First-principles data

At the WC level, VNbWRu₃ [P4mm] (on the lattice of TaNbWRu3) shows a calculated band gap of 0.0 eV.